Simulation summary

Ti2MgCN2 (space group P-3m1, no. 164) by PBEsol+DMFT at 600 K with a fixed double counting, paramagnetic -> DMFT bandgap Eg in the PM phase 0.0 eV, effective mass enhancement from dynamical mean-field theory 1.05, coefficient of the T-linear electronic heat capacity per formula unit in DMFT 1.4 mJ/(mol K²), largest single-axis instantaneous local moment from dynamical mean-field theory 1.48 μ_B, largest screened local moment along one axis from paramagnetic DMFT 0.05 μ_B
CuCsS (space group Cmcm, no. 63), light: 450, lifetime: 1, gap: HSE06, bands: semilocal by AMSET (on r2SCAN's bands) -> electron mobility in the cell 20.9 cm²/Vs, μh in the photovoltaic cell 7.2 cm²/Vs
RuFeMg2O6 (space group R3, no. 146) by r2SCAN+U -> ΔHf -2.1 eV per atom
calcium hexafluorosilicate (space group Fm-3m, no. 225) by r2SCAN+rVV10 -> B0 73 GPa